Task: estimate the PBEsol result for monoclinic NaTe2O6 (C2/m).
Answer: optical dielectric constant 7.72, lowest optical phonon frequency at Γ 48 1/cm, highest zone-centre phonon wavenumber with the longitudinal-optical (LO) correction 706 1/cm and frequency ω for in-phase motion of sodium and its periodic copies 128 1/cm